Computed values

With DFT-LDA, we obtain for Ca5N2SeS [No. 8] (remark: doubtful: it includes the strain energy of another functional's geometry) an E_mix (ref. Ca5N2Se2 and Ca5N2S2, both C2/m) of 2.655 meV atom⁻¹. With vdW-DF2, we obtain for ordered Ca5N2Se0.5S1.5 [No. 1] (remark: doubtful: it includes the strain energy of another functional's geometry) an E_mix (ref. Ca5N2Se2 and Ca5N2S2, both C2/m) of 1.262 meV atom⁻¹.